Simulation summary

Crystal & Space group & Functional & Result \\
\hline
Ag$_2$RaGeS$_4$ & No. 121 & GGA-PBEsol & density 5.68 g cm⁻³ \\
CsKVF$_7$ & No. 59 & r2SCAN+U & density 3.37 g cm⁻³; energy relative to competing phases 48 meV per atom \\
Gd$_2$CuMnO$_6$ & No. 14 & GGA-PBE & magnetic moment per atom 1.20 Bohr magnetons per atom \\
ScAsS & P4/nmm & GGA-PBE & average volume per atom 18.4 Å³/atom \\